DFT results

## trigonal silver fulminate (AgNCO) (R-3), Cu substituting for Ag, 1 in 6
DFT-LDA results
remark: doubtful: it includes the strain energy of another functional's geometry
energy of substitution: -0.4 eV